First-principles data

1. orthorhombic HfVO4 in Cmmm, #65, (010)-oriented surface, t_film = 13.2 Å: r2SCAN+D3(BJ) DOS near E_F (about ±0.2 eV) 0.150 states/eV per atom, spin polarisation of the electronic states near the Fermi level 100 %, max. atomic spin moment m_s 0.885 μB
2. LaCuOSe in P4/nmm: SevenNet-0 (machine-learned potential) formation energy from the elements -2.05 eV atom⁻¹